Calculations on RhTe [F-43m] with PBE yield a density of states N(E) averaged over approximately E$_F$ ± 0.2 eV of 0.966 states/eV per atom, a Fermi velocity averaged over the Fermi surface of 6.050 10⁵ m/s and an energy difference ΔE with respect to the P63/mmc phase of 259.4 meV/atom.

Calculations on CoIrCuAl [I-4m2] with r2SCAN yield a density of states N(E) averaged over approximately E$_F$ ± 0.2 eV of 0.598 states/eV per atom, a Fermi velocity averaged over the Fermi surface of 4.262 10⁵ m/s, a spin polarization near E$_F$ of -38.05 % and a max. atomic spin moment m$_s$ of 1.846 μ_B.

Calculations on CaCu5-type Co$_5$Gd (uniaxially strained by -4.5% along [0001], zero transverse strain) with WC yield a density of states N(E) averaged over approximately E$_F$ ± 0.2 eV of 1.700 states/eV per atom, a spin polarization near E$_F$ of -70.92 % and a max. atomic spin moment m$_s$ of 6.778 μ_B.

Calculations on hexagonal Hg$_2$La [#191] with RPBE yield a density of states N(E) averaged over approximately E$_F$ ± 0.2 eV of 0.844 states/eV per atom and a Fermi velocity averaged over the Fermi surface of 4.657 10⁵ m/s.